Calculated properties

| formula | case | functional | remark | E(+1/0) − EV, with EV of Si0.75Ge0.25 [eV] |
|---|---|---|---|---|
| silicon vacancy near the interface between SiO2 and Si0.75Ge0.25(110) strained to the Si lattice | distance into Si0.75Ge0.25 from interface 1: 2.9 Å, first coordination shell of 2 Ge and 2 Si | r2SCAN meta-GGA | one site in one model; one charge is only metastable; includes a wider rearrangement of the stack; its rebonding leaves an atom further out short of a bond; not converged with the cell's size; the same calculation in HSE06 missed its lab check | -0.35 |